Simulation summary

thulium copper sulfide (TmCuS$_{2}$) (Pnma)
functional: r2SCAN
average on-site harmonic force constant for thulium: 137 N/m
average on-site harmonic force constant for copper: 50 N/m
average on-site harmonic force constant for sulfur: 129 N/m

Cs$_{2}$BeF$_{4}$ (caesium tetrafluoroberyllate) (Pnma)
functional: r2SCAN
average on-site harmonic force constant for cesium: 38 N/m
average on-site harmonic force constant for beryllium: 299 N/m
average on-site harmonic force constant for fluorine: 111 N/m

CuNi$_2$TeO$_6$ (P1)
functional: r2SCAN+U
average on-site harmonic force constant for copper: 155 N/m
average on-site harmonic force constant for nickel: 207 N/m
average on-site harmonic force constant for tellurium: 666 N/m
average on-site harmonic force constant for oxygen: 218 N/m

zinc tantalum niobium oxide (ZnTaNbO$_{6}$) (P2$_{1}$2$_{1}$2)
functional: r2SCAN
average on-site harmonic force constant for zinc: 123 N/m
average on-site harmonic force constant for tantalum: 550 N/m
average on-site harmonic force constant for niobium: 526 N/m
average on-site harmonic force constant for oxygen: 234 N/m